DFT results

hybrid DFT (HSE06) predicts that Zn4InHg3Al4 (I4mm) (remark: doubtful: it includes the strain energy of another functional's geometry) has an energy of mixing from ZnInAl and ZnHgAl in the P4/nmm structure of 3.086 meV/atom.